DFT results

formula, symmetry, theory, average volume per atom [Å³/atom]
BiSbSTe2, R3m, PBE+D3(BJ), 29.4
Zn4Zr2SiGeN8, P1, PET-MAD-S 1.6+D3(BJ) (machine-learned potential), 12.0
ordered Ge0.5Si0.5O2, P21, DFT-r2SCAN, 14.4
ZrPtS4, P2/m, r²SCAN+D3(BJ), 20.6